Calculated properties

- Pt3Zn [I4/mmm]: HSE06 (remark: without LO-TO splitting) highest-frequency Γ mode without LO–TO splitting 189 cm^-1
- PtS [P42/mmc], -0.5% uniaxial strain along [100]: PBEsol0+SOC (remark: without LO-TO splitting) highest-frequency Γ mode without LO–TO splitting 495 cm^-1
- Zn4O3S [I-42m], at 8 GPa: GGA-PBEsol (remark: without LO-TO splitting) highest-frequency Γ mode without LO–TO splitting 537 cm^-1
- ZrSc7Bi4 [I-42m], on the lattice of ZrSc7Sb4: PET-OMat-S (machine-learned potential) (remark: without LO-TO splitting) highest-frequency Γ mode without LO–TO splitting 268 cm^-1
- Sc2MnNiAu8 [I4/mmm]: GGA-PBEsol (remark: without LO-TO splitting) highest-frequency Γ mode without LO–TO splitting 254 cm^-1
- ordered TiTa0.5Nb1.5 [Cmmm]: GGA-PBEsol (remark: without LO-TO splitting) highest-frequency Γ mode without LO–TO splitting 213 cm^-1
- PtNi3S6 [R3]: GGA-PBEsol (remark: without LO-TO splitting) highest-frequency Γ mode without LO–TO splitting 377 cm^-1
- iron disilicide (FeSi2) [Fm-3m], -0.5% biaxial strain in the (111) plane: HSEsol (remark: without LO-TO splitting) highest-frequency Γ mode without LO–TO splitting 343 cm^-1
- KVCl6 [F-43m]: r²SCAN (remark: without LO-TO splitting) highest-frequency Γ mode without LO–TO splitting 351 cm^-1
- InGaAlSb3 [Cc]: GGA-PBEsol (remark: without LO-TO splitting) highest-frequency Γ mode without LO–TO splitting 309 cm^-1
- beta-selenium dioxide: r2SCAN+D3(BJ) (remark: without LO-TO splitting) highest-frequency Γ mode without LO–TO splitting 933 cm^-1
- Ta4Nb4MnFe [Cmmm], +1.6% uniaxial strain along [010]: r²SCAN (remark: without LO-TO splitting) highest-frequency Γ mode without LO–TO splitting 262 cm^-1